DFT results

| compound | symmetry | system | functional | result |
|---|---|---|---|---|
| alpha-Sn | Fd-3m | +0.5% biaxial strain in the (001) plane | GFN1-xTB (tight binding) | E_strained − E_unstrained 0.335 meV/atom; mean in-plane stress (negative in compression) 0.294 GPa |
| YNiSb | F-43m | +3.6% biaxial strain in the (001) plane | PBE | E_strained − E_unstrained 32.56 meV/atom; mean in-plane stress (negative in compression) 6.223 GPa |
| cubic CdSr | Pm-3m | +2.25% shear strain between [001] and [110] | SevenNet-0 (machine-learned potential) | E_strained − E_unstrained 0.604 meV/atom; shear stress 0.253 GPa |
| 2H-SiC | - | +0.8% biaxial strain in the (0001) plane | GFN1-xTB (tight binding) | E_strained − E_unstrained 2.186 meV/atom; mean in-plane stress (negative in compression) 3.814 GPa |
| tetragonal ordered Mg0.5Zn0.5O | P4/mmm | +2.4% biaxial strain in the (110) plane | PET-MAD-S 1.6 (machine-learned potential) | E_strained − E_unstrained 8.896 meV/atom; mean in-plane stress (negative in compression) 5.865 GPa |
| rhombohedral GeC | R-3m | +1.2% biaxial strain in the (0001) plane | MACE-MPA-0 (machine-learned potential) | E_strained − E_unstrained 4.390 meV/atom; mean in-plane stress (negative in compression) 4.455 GPa |
| layered CoLiO2 | R-3m | +2.4% biaxial strain in the (0001) plane, other dimensions held | PET-OMat-S (machine-learned potential) | E_strained − E_unstrained 11.90 meV/atom; mean in-plane stress (negative in compression) 9.389 GPa |
| cubic perovskite CdCsF3 | - | +2% biaxial strain in the (001) plane, other dimensions held | r2SCAN | E_strained − E_unstrained 5.453 meV/atom; mean in-plane stress (negative in compression) 2.819 GPa |
| HfSiC2 | P-4m2 | -2% uniaxial strain along [100] | PET-OMat-S+D3(BJ) (machine-learned potential) | E_strained − E_unstrained 4.317 meV/atom; uniaxial stress (tension positive) -5.549 GPa |
| Ca2PI | R-3m | -0.8% biaxial strain in the (11-20) plane | PET-OMat-S+D3(BJ) (machine-learned potential) | E_strained − E_unstrained 0.903 meV/atom; mean in-plane stress (negative in compression) -0.639 GPa |
| tetragonal ordered Sc0.5Al0.5N | P-4m2 | +1% biaxial strain in the (001) plane | LDA | E_strained − E_unstrained 1.347 meV/atom; mean in-plane stress (negative in compression) 1.762 GPa |
| diamond (C) | - | +1.6% biaxial strain in the (001) plane, other dimensions held | PET-OMat-S (machine-learned potential) | E_strained − E_unstrained 9.798 meV/atom; mean in-plane stress (negative in compression) 16.88 GPa |